[r2SCAN ΔSCF] amorphous indium gallium zinc oxide with an atomic ratio of In:Ga:Zn = 5:1:6, random atom, in the absence of defects (remark: not checked against measurements; a learned potential made the glass): core-level Zn 2p binding-energy shift (relative to its element's mean in the defect-free film, mean over the 3 sites where it's bonded to 5 O) = -0.10 eV
[r2SCAN ΔSCF] amorphous indium gallium zinc oxide with an atomic ratio of In:Ga:Zn = 1:3:6, Zn atom (neighbours O at 1.94, 1.94, 2.00 and 2.09 Å; nearest metal Zn at 2.79 Å), pristine, quenched model 3 (remark: not checked against measurements; a learned potential made the glass): core-level Zn 2p binding-energy shift (relative to its element's mean in the defect-free film) = 0.00 eV
[r2SCAN ΔSCF] monoclinic ZnGaInO₄ in P2/m, no. 10, pair made of the gallium vacancy and the oxygen vacancy, Ga and Zn ordered in rows, charge -1, on the O site with 2 Ga at 1.88 to 2.15 Å and 2 Zn at 1.97 Å, atom: Zn with 4 O at 1.92 to 2.12 Å, 2.2 Å from the defect (remark: such values missed their lab check, which had only other elements): core-level Zn 2p binding-energy shift (relative to the perfect crystal) = 0.68 eV, initial-state part of the Zn 2p shift (relative to the perfect crystal) = 0.82 eV, final-state (screening) part of the Zn 2p shift (relative to the perfect crystal) = -0.14 eV
[r2SCAN ΔSCF] amorphous In-Zn oxide (In:Zn = 1:1), Zn atom (neighbours O at 1.85, 1.89 and 1.94 Å; nearest metal Zn at 2.93 Å; 2.16 Å from the defect) at an O vacancy (charge +2; the missing O was bonded to 1 In and 3 Zn; nearest metals Zn at 2.0 Å, Zn at 2.2 Å, Zn at 2.5 Å, In at 2.6 Å and Zn at 3.4 Å) (remark: not checked against measurements; a learned potential made the glass; without the cell's charged background, about 0.2 eV higher per unit of positive charge): core-level Zn 2p binding-energy shift (relative to its element's mean in the defect-free film) = 0.91 eV
[PBEsol ΔSCF on HSE06 geometries] amorphous HfO₂/amorphous In₃GaZn₂O₈ heterostructure, Zn atom (bonded to 5 O at 1.90 to 2.16 Å; 6.9 Å into the amorphous In3GaZn2O8 from the interface) in a stack (remark: atoms' shifts narrowly missed their lab check; one small model of the interface): core-level Zn 2p binding-energy shift (relative to the mean line inside the amorphous In3GaZn2O8) = -0.19 eV, initial-state part of the Zn 2p shift (relative to the mean line inside the amorphous In3GaZn2O8) = -0.25 eV, final-state (screening) part of the Zn 2p shift (relative to the mean line inside the amorphous In3GaZn2O8) = 0.06 eV
[HSE06 ΔSCF on r2SCAN geometries] amorphous In-Zn oxide (In:Zn = 1:3), Zn atom (with a share of the trapped electrons; neighbours O at 1.94, 2.03 and 2.13 Å; nearest metal Zn at 2.40 Å; 3.83 Å from the defect) at an O vacancy holding one H (charge -1; as H on metal; the missing O was bonded to 2 In and 2 Zn; nearest metals Zn at 1.8 Å, In at 2.0 Å, In at 2.3 Å, Zn at 2.4 Å and Zn at 3.3 Å) (remark: not checked against measurements; a learned potential made the glass; it may ionize in a larger cell; metals trap two of the electrons, and in HSE06 such forms are almost never as stable as charge +1; without the cell's charged background, about 0.2 eV higher per unit of positive charge): core-level Zn 2p binding-energy shift (relative to its element's mean in the defect-free film) = -0.44 eV
[HSE06 ΔSCF on r2SCAN geometries] amorphous Ga-Zn oxide (Ga:Zn = 1:1), Zn atom (with a share of the trapped electrons; neighbours O at 1.94, 2.08 and 2.14 Å; nearest metal Zn at 2.49 Å; 3.65 Å from the defect) at interstitial H (charge -1; as a hydroxyl; nearest metals Zn at 2.5 Å, Ga at 2.6 Å, Zn at 2.6 Å, Zn at 2.6 Å and Zn at 2.6 Å) (remark: not checked against measurements; a learned potential made the glass; it may ionize in a larger cell; metals trap two of the electrons, and in HSE06 such forms are almost never as stable as charge +1; includes a lasting rearrangement of the glass; without the cell's charged background, about 0.2 eV higher per unit of positive charge): core-level Zn 2p binding-energy shift (relative to its element's mean in the defect-free film) = -0.79 eV
[LAK ΔSCF on r2SCAN geometries] amorphous indium zinc oxide with an atomic In:Zn ratio of 1:5, Zn atom (with a share of the trapped electrons; neighbours O at 1.91, 1.97 and 2.32 Å; nearest metal Zn at 2.48 Å; 4.25 Å from the defect) at interstitial H (charge -1; as a hydroxyl; nearest metals Zn at 2.4 Å, Zn at 2.5 Å, In at 2.6 Å, Zn at 2.7 Å and In at 2.9 Å) (remark: not checked against measurements; a learned potential made the glass; it may ionize in a larger cell; metals trap two of the electrons, and in HSE06 such forms are almost never as stable as charge +1; without the cell's charged background, about 0.2 eV higher per unit of positive charge): core-level Zn 2p binding-energy shift (relative to its element's mean in the defect-free film) = -0.22 eV